compound & system & method & remark & result \\
\hline
pristine ruthenium (0001) substrate & Si atom (bonded to O and 3 C) of intact adsorbed SiMe3(OEt), coverage 0.99 per nm² & r2SCAN ΔSCF on r2SCAN+rVV10 geometries & not checked against measurements; at best metastable, as a reacted form is lower; the hole is probably overscreened in this small cell & core-level Si 2p3/2 binding-energy shift (relative to Si bonded to O and 3 C in gaseous SiMe3(OEt), after adding the adsorbate-free surface's work function) 0.16 eV; final-state (screening) part of the Si 2p3/2 shift (relative to Si bonded to O and 3 C in gaseous SiMe3(OEt), after adding the adsorbate-free surface's work function) -1.77 eV \\
amorphous SiO2 with 4.1 OH per nm² & Si atom (in SiH2; bonded to 2 H, and to 2 O of the surface) of the adsorbed product of the step O-H* + O-SiH2I* → (O)2SiH2* + HI (earlier: SiH2I2 binds at O-H and loses I as HI), coverage 0.69 per nm² & r2SCAN ΔSCF on r2SCAN+rVV10 geometries & not checked against measurements; one small patch, and a learned potential made the glass; the surface is metastable, as it has a lower form; the product may have lower forms & core-level Si 2p3/2 binding-energy shift (relative to Si bonded to 2 H and 2 I in gaseous SiH2I2) 0.20 eV; initial-state part of the Si 2p3/2 shift (relative to Si bonded to 2 H and 2 I in gaseous SiH2I2) -0.10 eV; final-state (screening) part of the Si 2p3/2 shift (relative to Si bonded to 2 H and 2 I in gaseous SiH2I2) 0.30 eV \\
bare NiAl(110) & Si atom (in SiH3; bonded to 3 H, and to 2 Ni of the surface) of reacted SiH3Cl (split into SiH3 (on Ni) and Cl (on Al and Ni)), coverage 1.08 per nm² & PBEsol ΔSCF on r2SCAN+rVV10 geometries & not checked against measurements; other products may be lower & core-level Si 2p3/2 binding-energy shift (relative to Si bonded to 3 H and Cl in gaseous SiH3Cl, after adding the adsorbate-free surface's work function) -3.45 eV \\
hydroxylated monoclinic HfO2(-111), with 2.3 terminal OH and 2.3 bridging OH per nm² & Si atom (bonded to 2 N and 2 C) of intact adsorbed SiMe2(NMe2)2, coverage 0.76 per nm² & HSE06 ΔSCF on r2SCAN+rVV10 geometries & not checked against measurements & core-level Si 2p3/2 binding-energy shift (relative to Si bonded to 2 N and 2 C in gaseous SiMe2(NMe2)2) 0.33 eV \\
pristine rhodium (111) substrate & Si atom (in SiH; bonded to H, and to 3 Rh of the surface) of reacted SiH2I2 (split into SiH (on Rh), H (on Rh) and 2 × I (on Rh)), coverage 1.01 per nm² & RPBE ΔSCF on r2SCAN+rVV10 geometries & not checked against measurements; other products may be lower & core-level Si 2p3/2 binding-energy shift (relative to Si bonded to 2 H and 2 I in gaseous SiH2I2, after adding the adsorbate-free surface's work function) -3.75 eV \\
pristine copper (111) substrate & Si atom (bonded to 3 H, and to 3 Cu of the surface) of intact adsorbed SiH3, coverage 1.14 per nm² & r2SCAN ΔSCF on r2SCAN+rVV10 geometries & not checked against measurements & core-level Si 2p3/2 binding-energy shift (relative to Si bonded to 4 H in gaseous SiH4, after adding the adsorbate-free surface's work function) -2.67 eV; initial-state part of the Si 2p3/2 shift (relative to Si bonded to 4 H in gaseous SiH4, after adding the adsorbate-free surface's work function) 0.88 eV; final-state (screening) part of the Si 2p3/2 shift (relative to Si bonded to 4 H in gaseous SiH4, after adding the adsorbate-free surface's work function) -3.55 eV \\
pristine (0001) facet of β-phase Si$_3$N$_4$ & Si atom (in C4H11NSi; bonded to 2 C and N, and to N of the surface) of reacted SiMe3(NMe2) (split into C4H11NSi (on N and Si), H (on N) and CH3 (on Si)), coverage 0.67 per nm² & HSE06 ΔSCF on r2SCAN+rVV10 geometries & not checked against measurements; the surface is metastable, as it has a lower form; other products may be lower & core-level Si 2p3/2 binding-energy shift (relative to Si bonded to N and 3 C in gaseous SiMe3(NMe2)) 1.97 eV \\
pristine molybdenum (110) substrate & Si atom (in SiH; bonded to H, and to 4 Mo of the surface) of reacted SiH2 (split into SiH (on Mo) and H (on Mo)), coverage 0.89 per nm² & RPBE ΔSCF on r2SCAN+rVV10 geometries & not checked against measurements; other products may be lower & core-level Si 2p3/2 binding-energy shift (relative to Si bonded to 2 H in gaseous SiH2, after adding the adsorbate-free surface's work function) -5.11 eV \\
pristine iridium (111) substrate & Si atom (bonded to 4 O) of intact adsorbed Si(OEt)4, coverage 0.98 per nm² & r2SCAN ΔSCF on r2SCAN+rVV10 geometries & not checked against measurements & core-level Si 2p3/2 binding-energy shift (relative to Si bonded to 4 O in gaseous Si(OEt)4, after adding the adsorbate-free surface's work function) 0.60 eV; initial-state part of the Si 2p3/2 shift (relative to Si bonded to 4 O in gaseous Si(OEt)4, after adding the adsorbate-free surface's work function) 2.28 eV; final-state (screening) part of the Si 2p3/2 shift (relative to Si bonded to 4 O in gaseous Si(OEt)4, after adding the adsorbate-free surface's work function) -1.68 eV \\
am-InGaZnO$_4$ with a surface OH concentration of 6.9 per nm² & Si atom (in H8NSi3; bonded to 3 H and N; one of 2 alike) of reacted trisilylamine (split into H8NSi3 (on O) and H (on Ga)), coverage 0.86 per nm² & PBEsol ΔSCF on r2SCAN+rVV10 geometries & not checked against measurements; one small patch, and a learned potential made the glass; the surface is metastable, as it has a lower form; other products may be lower & core-level Si 2p3/2 binding-energy shift (relative to Si bonded to 3 H and N in gaseous SiH3(NSi2H6)) -1.26 eV \\
(0001)-oriented α-Al$_2$O$_3$ with its surface hydroxylated to 15.3 bridging OH per nm² & Si atom (in C2H7OSi; bonded to O and 2 C, and to O of the surface) of the adsorbed product of the step O-SiMe2(NMe2)* + H2O → O-SiMe2(OH)* + HNMe2 (earlier: SiMe2(NMe2)2 binds at O-H and loses NMe2 as HNMe2), coverage 0.73 per nm² & r2SCAN ΔSCF on r2SCAN+rVV10 geometries & not checked against measurements; the product may have lower forms & core-level Si 2p3/2 binding-energy shift (relative to Si bonded to 2 N and 2 C in gaseous SiMe2(NMe2)2) -0.50 eV; initial-state part of the Si 2p3/2 shift (relative to Si bonded to 2 N and 2 C in gaseous SiMe2(NMe2)2) 0.05 eV; final-state (screening) part of the Si 2p3/2 shift (relative to Si bonded to 2 N and 2 C in gaseous SiMe2(NMe2)2) -0.55 eV \\